Ni₉Al₂Ge (nickel aluminum germanide) (space group P4/mmm, no. 123) / SevenNet-l3i5 (machine-learned potential) (remark: without LO-TO splitting) / highest zone-center phonon frequency: 313 cm-1
DyYN2 (space group P4/mmm) / MACE-MPA-0 (machine-learned potential) (remark: without LO-TO splitting) / highest zone-center phonon frequency: 428 cm-1